Simulation summary

crystal, space group, system, theory, remark, result
YScN2, No. 12, uniaxial strain ε = +1.6% along [100], PBEsol, -, largest Y–ligand distance in the first coordination shell 2.422 Å; mean transverse strain ε_trans -0.306 %
BeZnSe2, No. 156, "+4.5% shear, axes [0001] and [11-20]", GW (G0W0 from PBE), -, computed E_gap 3.3 eV
CaCo2ZrO6, No. 155, -, PBE, -, computed E_gap 0.4 eV
Zn4S3Se, P3m1, at 3 GPa, HSE06@PBE, -, computed E_gap 2.9 eV
Sn3N4 (tin nitride), No. 220, -, r2SCAN+D3(BJ)-ATM, -, volume 15 Å³ per atom
BiSb3Te6, No. 160, "-4.5% equibiaxial strain in (0001), other strain components zero", LDA, -, E_strained − E_unstrained 47.26 meV per atom; mean in-plane normal stress in the tension-positive convention -5.588 GPa
SnGe3, P63mc, -1% biaxial strain in the (0001) plane, MACE-MPA-0 (machine-learned potential), without LO-TO splitting, highest-frequency Γ mode without LO–TO splitting 245 cm^-1
B1 strontium sulfide, -, uniaxial strain ε = +1% along [001], PET-MAD-S 1.6 (machine-learned potential), -, E_strained − E_unstrained 0.951 meV per atom; σ_uniaxial (tensile > 0) 1.071 GPa
Ga4Cl7, No. 166, P = 4 GPa, HSE06@PBE, -, computed Eg^dir 4.076 eV
MoTiSi2, P-6m2, -, PW91, -, formation energy -0.3 eV atom⁻¹
YSc4N5, No. 166, "+1.6% equibiaxial strain in (10-10), other strain components zero", PBEsol, -, E_strained − E_unstrained 8.695 meV per atom; mean in-plane normal stress in the tension-positive convention 7.529 GPa
Cs2Ti3MnO9, C2/m, -, PBE+U, -, formation energy -2.9 eV atom⁻¹
Sn4S4SeTe3, No. 160, -, PET-MAD-S 1.6 (machine-learned potential), -, formation energy -0.3 eV atom⁻¹
PbCaTi2O6, No. 123, P = 4.5 GPa, PBE, -, cell parameter a 3.892 Å; c-axis lattice parameter 7.794 Å; crystal density 6.175 g/cm³; nearest-neighbor distance averaged over all atoms 2.094 Å; shortest O nearest-neighbour distance 1.908 Å; largest O–ligand distance in the first coordination shell 1.989 Å
CuFe, P-6m2, -, r2SCAN, -, volume 12 Å³ per atom
NbW3S4Se4, No. 156, -, GFN1-xTB (tight binding), without LO-TO splitting, highest-frequency Γ mode without LO–TO splitting 412 cm^-1
PbWSe4, P2/m, -, rev-vdW-DF2, -, density of states within about 0.2 eV of the Fermi energy 0.349 states/eV per atom
VCuI2H, No. 10, at the lattice parameters of VCuI2F, HSE06, -, magnetization M 0.0 μB per atom
WP, P-6m2, -1.5% biaxial strain in the (0001) plane, PBEsol, without LO-TO splitting, highest-frequency Γ mode without LO–TO splitting 418 cm^-1
epsilon-Ag3Sn, -, uniaxial strain ε = +1.6% along [001], PBE, -, largest Sn–ligand distance in the first coordination shell 3.066 Å; mean transverse strain ε_trans -0.670 %
rock-salt ScN, Fm-3m, -, PBE, -, density of states within about 0.2 eV of the Fermi energy 0.022 states/eV per atom; modulus of rigidity (Hill average) 155.0 GPa; VRH-averaged elastic modulus E 369.3 GPa; elastic constant C11 383.3 GPa; elastic constant C12 107.3 GPa; elastic constant C44 167.6 GPa
Al3InP4, P-43m, -, PET-OMAD-S (machine-learned potential), -, volume 22 Å³ per atom
P4S5, P21/m, at 1 GPa, PBEsol+D3(BJ), -, computed Eg^dir 2.072 eV
Pb4SSe2Te, No. 6, -, HSE06@PBE, -, computed E_gap 1.5 eV